Simulation summary

Calculations on an H atom (neighbours Zn at 1.79 Å (which has 5 O), Zn at 1.82 Å (3 O); nearest O at 2.31 and 2.51 Å) at interstitial H (charge 0; as H on metal; nearest metals Zn at 1.8 Å, Zn at 1.8 Å, Zn at 2.8 Å, Ga at 3.1 Å and Ga at 3.1 Å) in underdense amorphous InGaZnO$_{4}$ of density 5.53 g/cm³ with LAK on r2SCAN geometries (remark: a learned potential made the glass; the structure isn't a minimum in HSE06; this form is never the stable one in HSE06) yield a l = 0 component of the spin population in the atom's PAW augmentation sphere of 0.176 electrons.